Simulation summary

According to PBEsol at r2SCAN's lattice, P on Si's site next to a vacancy of O in α-quartz SiO2 (P3221) (charge -1, C1 symmetry) has an average distance between the defect P atom and 2 neighboring O atoms of 1.677 Å. According to RPBE at r2SCAN's lattice, a vacancy–phosphorus defect pair (VZr–PSi) in zircon (ZrSiO4) (C2v-symmetric defect, net charge -3) has an average distance between the defect P atom and 2 neighboring O atoms of 1.509 Å.